{"formula": "La2Au4GaGe3", "sg": "P-4m2", "xc": "r²SCAN", "mean interband ε2 from 800 to 2500 nm": 25}
{"formula": "Na2S", "sg": "P63/mmc", "xc": "r²SCAN", "field gradient Vzz (S) [×10²¹ V/m²]": -1.34, "field gradient's asymmetry (S)": 0.00, "quadrupole coupling size (S) [MHz]": 2.24, "highest NQR line (S) [MHz]": 1.12}
{"formula": "C26H24N2O10S2Zn", "sg": "P-1", "xc": "r2SCAN+rVV10", "mean electron effective mass [electron masses]": 17.00}
{"formula": "Sc4ZrIn3", "sg": "I4/mmm, tetragonal", "xc": "r²SCAN", "quadrupole coupling size (Zr) [MHz]": 5.44, "highest NQR line (Zr) [MHz]": 1.63}
{"formula": "NdRe4Si2", "sg": "Pnnm, orthorhombic", "xc": "r²SCAN", "states at Fermi level with spin-orbit coupling [per eV per atom]": 0.43}
{"formula": "NiV3O8", "sg": "P1, triclinic", "xc": "r2SCAN+U shifted to the HSE06 gap", "refractive index at long wavelengths": 2.45, "electronic permittivity": 6.00, "refractive index at 589 nm": 2.70, "birefringence at long wavelengths": 0.330, "birefringence at 589 nm": 0.492, "onset of direct absorption at 1 per μm [eV]": 2.34}
{"formula": "MnTa3S8", "sg": "P6_3mc, hexagonal", "xc": "r²SCAN", "states at Fermi level with spin-orbit coupling [per eV per atom]": 0.29, "cohesive energy with spin-orbit coupling [eV/atom]": 5.17}
{"formula": "tricopper silicide", "sg": "I4/mmm, tetragonal", "xc": "r²SCAN", "shear modulus [GPa]": 66.4, "Young's modulus [GPa]": 176, "Poisson ratio": 0.32, "density [g/cm³]": 7.83, "hydrostatic bulk modulus [GPa]": 164, "universal anisotropy index": 0.63}
{"formula": "CaHg2CdF8", "sg": "I-4m2, tetragonal", "xc": "r²SCAN", "volume [Å³ per atom]": 14}
{"formula": "Sr2MgS3", "sg": "P-3m1, trigonal", "xc": "r²SCAN", "distance to the next valence band [eV]": 0.11}
{"formula": "Sr5Al5Si", "sg": "P-6m2, hexagonal", "xc": "r²SCAN", "reflectance (450 nm) [%]": 51, "reflectance (550 nm) [%]": 53, "reflectance (633 nm) [%]": 54, "reflectance (650 nm) [%]": 54}
{"formula": "CsTlCoBr4", "sg": "P2_1/m, monoclinic", "xc": "HSE06", "calculated band gap [eV]": 3.6}
{"formula": "Ti13In3", "sg": "Amm2, orthorhombic", "xc": "r²SCAN", "nearest neighbours (Ti–Ti) [Å]": 2.72, "nearest neighbours (Ti–In) [Å]": 2.89}
{"formula": "NH4TiOF3", "sg": "Pma2, orthorhombic", "xc": "r2SCAN+rVV10 shifted to the HSE06 gap", "onset of direct absorption at 1 per μm [eV]": 4.57, "calculated onset above band gap [eV]": 0.01, "onset of direct absorption at 10 per μm [eV]": 4.57, "direct absorption at 589 nm [per μm]": 0.00, "efficiency of an ideal solar cell 0.5 μm thick by direct absorption [%]": 0.0}
{"formula": "molybdenum(VI) dichloride dioxide", "sg": "Pmm2, orthorhombic", "xc": "r2SCAN + spin-orbit coupling", "valence spin splitting [meV]": 19, "conduction spin splitting [meV]": 0.00}
{"formula": "MoNi3Pt3", "sg": "P6_3/m, hexagonal", "xc": "r²SCAN", "mean Bader charge (Mo) [e]": 1.02, "mean Bader charge (Ni) [e]": 0.06, "mean Bader charge (Pt) [e]": -0.40}